{"compound": "zincblende CdS", "space_group": "F-43m, #216", "system": "gadolinium substituting for cadmium (GdCd), site fraction 1/16", "method": "DFT-r2SCAN", "remark": "doubtful", "total magnetization of the cell [μ_B]": 6.963, "maximum local spin moment [μ_B]": 6.732}
{"compound": "SrV2O6", "space_group": "C2/m", "system": "(110) surface, 10.0 Å film", "method": "DFT-r2SCAN", "remark": "doubtful: the cells may differ in a second way, such as a distortion that only some of them made, so their differences needn't come from the stated change", "calculated electronic band gap [eV]": 2.92}
{"compound": "AgSO4", "space_group": "P-1", "system": "P substituting for S, 1 in 6", "method": "r2SCAN+rVV10", "remark": "doubtful: it includes the strain energy of another functional's geometry", "substitution energy E_sub [eV]": -1.89}
{"compound": "rubidium nickel oxide (Rb3NiO2)", "space_group": "P41212, #92", "method": "B1WC", "calculated largest Eg near the Fermi energy [eV]": 2.221, "calculated energy gap between occupied and unoccupied states [eV]": 2.221, "maximum local spin moment [μ_B]": 0.875}
{"compound": "Pt-Au-Zn compound PtAu2Zn", "space_group": "P4/mmm, #123", "method": "AM05", "electronic density of states near the Fermi level (within about 0.4 eV) [states/eV per atom]": 0.195}
{"compound": "MgTaRh2", "space_group": "I4/mmm", "system": "(100) surface, 8.4 Å film", "method": "DFT-HSE06", "remark": "doubtful: it includes the strain energy of another functional's geometry", "surface energy [J/m²]": 2.14}
{"compound": "FePtPdNi", "space_group": "I-4m2", "system": "(100) surface, 3.8 Å film", "method": "DFT-HSE06", "work function [eV]": 4.73}
{"compound": "Ag8CuIn5", "space_group": "P3m1", "system": "Zn substituting for Ag (site 6 of 8), 12.5% Zn", "method": "DFT-PBEsol", "electronic density of states near the Fermi level (within about 0.4 eV) [states/eV per atom]": 0.330}
{"compound": "Ba3Zn2Ge2", "space_group": "Immm", "method": "r2SCAN+SOC", "electronic density of states near the Fermi level (within about 0.4 eV) [states/eV per atom]": 0.522}
{"compound": "RhPS", "space_group": "P213", "method": "DFT-PBEsol", "remark": "doubtful: two programs disagree under PBEsol", "imaginary refractive index (589 nm)": 1.724}
{"compound": "Mg-Zn-Bi compound MgZnBi", "space_group": "C2/m, #12", "method": "vdW-DF3-opt2", "electronic density of states near the Fermi level (within about 0.2 eV) [states/eV per atom]": 0.263}
{"compound": "rubidium palladium platinum oxide (Rb2PdPtO4)", "space_group": "Pm, #6", "method": "DFT-r2SCAN", "electronic density of states near the Fermi level (within about 0.4 eV) [states/eV per atom]": 0.696}
{"compound": "yttrium zirconium nitride (YZrN2)", "space_group": "R-3m, #166", "system": "(10-10) surface plane, 9.5 Å thick film", "method": "DFT-HSE06", "remark": "doubtful: it includes the strain energy of another functional's geometry", "surface energy [J/m²]": 2.59}
{"compound": "Y-Ru-Sn compound YRu4Sn6", "space_group": "I-42m, #121", "system": "(001) surface plane, 14.7 Å thick film", "method": "r2SCAN+SOC", "electronic density of states near the Fermi level (within about 0.2 eV) [states/eV per atom]": 0.447}
{"compound": "Mg4IrPtAl2", "space_group": "P-6m2", "system": "Zn substituting for Pt, 1 in 4", "method": "DFT-HSE06", "substitution energy E_sub [eV]": 2.43}
{"compound": "barium lanthanum oxide (BaLa2O2)", "space_group": "I4/mmm, #139", "method": "r2SCAN-L", "electronic density of states near the Fermi level (within about 0.2 eV) [states/eV per atom]": 0.945}
{"compound": "tin platinum oxide (SnPtO4)", "system": "germanium substituting for tin (GeSn) in a sheet, doped with 25% germanium", "method": "DFT-HSE06", "E_vac − E_VBM [eV]": 8.60}
{"compound": "Ta4Nb2C3", "space_group": "P3m1", "system": "N substituting for C (site 1 of 3), 1 in 12", "method": "DFT-HSE06", "electronic density of states near the Fermi level (within about 0.4 eV) [states/eV per atom]": 0.244}
{"compound": "titanium tantalum vanadium carbide (Ti4TaV3C4)", "space_group": "R3m, #160", "system": "neutral missing carbon atom (Va_{C}) (next to 3 Ti and 3 V), 24-atom host supercell", "method": "DFT-HSE06", "remark": "doubtful: the average over energy may be far from the value at the Fermi level itself, and can even change the other way", "electronic density of states near the Fermi level (within about 0.4 eV) [states/eV per atom]": 0.529}
{"compound": "Y4Al2O", "space_group": "I4/mmm", "system": "(100) surface, 11.4 Å film", "method": "DFT-PBEsol", "work function [eV]": 3.05}
{"compound": "Ti5Ge2Si", "space_group": "Fmmm, #69", "method": "r2SCAN+SOC", "electronic density of states near the Fermi level (within about 0.4 eV) [states/eV per atom]": 1.012}
{"compound": "V-Pd compound VPd", "space_group": "P4/nmm, #129", "system": "(001) surface plane, 17.8 Å thick film", "method": "DFT-HSE06", "electronic density of states near the Fermi level (within about 0.2 eV) [states/eV per atom]": 0.941}
{"compound": "CaV2B6", "space_group": "Immm", "method": "DFT-PBEsol", "incompressibility [GPa]": 209}
{"compound": "gallium telluride (Ga2Te5)", "space_group": "Cmc21, #36", "system": "freestanding sheet, 1 layer thick", "method": "HSE06+D3", "E_vac − E_VBM [eV]": 5.30}